DFT results

Co3NiPt4Se16 [P1] by SOGGA (remark: doubtful: it includes the strain energy of another functional's geometry) => ΔH_mix relative to CoPtSe₄ (P1) and NiPtSe₄ (P1) -4.540 meV per atom